{"formula": "CuMo₂Al₃", "sg": "P4/mmm", "xc": "HISS", "lowest optical phonon frequency at Γ (imaginary shown as negative) [cm^-1]": 80.01}
{"formula": "SnCuZr₆", "sg": "Pm3̄", "case": "ε_[111] = -1%, uniaxial", "xc": "SevenNet-l3i5 (machine-learned potential)", "strain energy [meV atom⁻¹]": 0.297, "stress along the uniaxial loading direction (positive for tension) [GPa]": -0.442}
{"formula": "LiCa2AgCl6", "sg": "R3", "case": "-1% biaxial strain in the (0001) plane", "xc": "rSCAN", "computed smallest valence-to-conduction band gap at the same k-point [eV]": 4.280}
{"formula": "YPd2Al", "sg": "P63/mmc", "case": "+2% biaxial strain in the (0001) plane", "xc": "r²SCAN", "density of states within about 0.2 eV of the Fermi energy [states/eV per atom]": 0.544, "⟨σ∥⟩ (tension positive) [GPa]": 3.700}
{"formula": "Zn₂Pb₂Se₃Te", "sg": "P3m1", "xc": "PET-OMat-S (machine-learned potential)", "formation energy from the elements [eV atom⁻¹]": -0.5}
{"formula": "PbCdSSe", "sg": "P2/m", "xc": "PBEsol", "volume [Å³/atom]": 24}
{"formula": "naquite (iron monosilicide)", "xc": "mBJ", "lowest photon energy hν with α ≥ 10 μm⁻¹ [eV]": 0.990, "589 nm reflectivity [%]": 51.05, "optical constant n at 589 nm": 4.695, "imaginary refractive index (589 nm)": 2.436, "optical constant n at 193 nm": 2.800, "imaginary refractive index (193 nm)": 2.332}
{"formula": "arsenic sulfoiodide", "sg": "P1̄", "xc": "MN15", "computed energy band gap [eV]": 3.3}
{"formula": "BiScCa₂O₆", "sg": "Fm3̄m", "xc": "HSE06+BSE", "binding energy of the lowest Q = 0 exciton [eV]": 0.619, "index of refraction at 589 nm (excitons included)": 2.109}
{"formula": "HfAg₂Rb₂O₄", "sg": "C222", "xc": "rMS-RPBEl", "effective mass of electrons [m₀]": 0.47}
{"formula": "GaPtSc₂", "sg": "P4/mmm", "xc": "MACE-MPA-0 (machine-learned potential)", "formation energy from the elements [eV atom⁻¹]": -0.9}
{"formula": "BAl5N5Sb", "sg": "P3m1", "xc": "vdW-DF", "density of states within about 0.4 eV of the Fermi energy [states/eV per atom]": 0.121}
{"formula": "CoPt6Fe5", "sg": "Cmmm", "case": "at 7.5 GPa", "xc": "PBEsol", "volume [Å³/atom]": 13}
{"formula": "Ge₃SiC₄", "sg": "P6̄m2", "case": "ε_[112̄0] = -1%, uniaxial", "xc": "HLE16", "computed smallest valence-to-conduction band gap at the same k-point [eV]": 2.185}
{"formula": "Al₂CoPd₆", "sg": "Fmmm", "xc": "SevenNet-0 (machine-learned potential)", "remark": "doubtful: it relaxed to a cell whose proportions differ from the given one's by over 8%", "bulk modulus B [GPa]": 146}
{"formula": "B₄P₂NSb", "sg": "P3m1", "xc": "r²SCAN", "volume [Å³/atom]": 12}
{"formula": "LiLaS2", "sg": "R-3m", "xc": "HSE06", "computed energy band gap [eV]": 3.0}
{"formula": "MnScLi₂Se₄", "sg": "P2/m", "xc": "PET-OMat-S (machine-learned potential)", "remark": "without LO-TO splitting", "highest optical phonon frequency at Γ [cm^-1]": 280}
{"formula": "Ir₃UB₂", "sg": "P6/mmm", "case": "ε_[0001] = +1.5%, uniaxial", "xc": "HSE06", "remark": "doubtful", "lowest optical phonon frequency at Γ (imaginary shown as negative) [cm^-1]": 52.38}
{"formula": "Li2HCl", "sg": "R-3m", "case": "+3% biaxial strain in the (0001) plane", "xc": "PBEsol", "computed energy band gap [eV]": 3.8}
{"formula": "Pb₃NiBa", "sg": "I4mm", "xc": "SevenNet-l3i5 (machine-learned potential)", "elastic stiffness constant C44 [GPa]": 6.84, "VRH Poisson's ratio": 0.399, "polycrystalline P-wave velocity [km s⁻¹]": 2.571, "polycrystalline transverse sound velocity [km s⁻¹]": 1.055, "Debye characteristic temperature from elastic data [K]": 115.5}
{"formula": "Au₃Nb₄", "sg": "P6/mmm", "xc": "HSE06", "elastic stiffness constant C33 [GPa]": 320.1, "elastic stiffness constant C44 [GPa]": 76.71, "VRH Poisson's ratio": 0.346, "polycrystalline P-wave velocity [km s⁻¹]": 4.644, "polycrystalline transverse sound velocity [km s⁻¹]": 2.254, "Debye characteristic temperature from elastic data [K]": 289.1}
{"formula": "Mn₂Au₇", "sg": "P3̄1m", "xc": "SevenNet-l3i5 (machine-learned potential)", "remark": "not the ground state", "bulk modulus B [GPa]": 103}
{"formula": "Al₅NiCoRu₃", "sg": "P4mm", "case": "under 12 GPa", "xc": "HSE06", "computed energy band gap [eV]": 0.0}
{"formula": "B8 baria", "case": "ε_biax = -2.4% in the (112̄0) plane, all other strains zero", "xc": "GW (G₀W₀@PBEsol)", "computed smallest valence-to-conduction band gap at the same k-point [eV]": 3.700, "median of the optical transition energies [eV]": 9.294, "expt.": "unstrained BaO (NaCl type, Fm-3m): smallest direct gap = 3.98 eV (single crystal, 2 K, direct gap at X point)"}
{"formula": "In₂Ir₃Sr", "sg": "P6/mmm", "xc": "WC", "density of states within about 0.2 eV of the Fermi energy [states/eV per atom]": 0.635}
{"formula": "Al₃Cr₄Hf", "sg": "P4/mmm", "xc": "HSE06", "remark": "doubtful: it relaxed to a cell whose proportions differ from the given one's by over 8%", "formation energy from the elements [eV atom⁻¹]": 0.0}
{"formula": "LiCdI3", "sg": "C2/m", "case": "-1.6% uniaxial strain along [100]", "xc": "HSE06+D3", "lattice constant a [Å]": 14.43, "b [Å]": 4.332, "c lattice constant [Å]": 12.07, "mass density [g/cc]": 4.413, "average nearest-neighbor distance ⟨dNN⟩ [Å]": 2.804, "shortest Li–neighbor distance in the first coordination shell [Å]": 2.828}
{"formula": "SnHgPb₂TeSe₃", "sg": "Pm", "case": "under 3 GPa", "xc": "PBEsol", "computed energy band gap [eV]": 0.0}
{"formula": "Mg2RuH6", "sg": "Fm-3m", "case": "+1% uniaxial strain along [111]", "xc": "r²SCAN", "strain energy [meV atom⁻¹]": 0.273, "stress along the uniaxial loading direction (positive for tension) [GPa]": 1.328}
{"formula": "Zr5MnRh4", "sg": "P4/mmm", "xc": "r²SCAN", "volume [Å³/atom]": 17}
{"formula": "Cd₆S₅Te", "sg": "R3", "case": "ε_[11̄00] = -0.5%, uniaxial", "xc": "HSE06", "effective mass of electrons [m₀]": 0.16}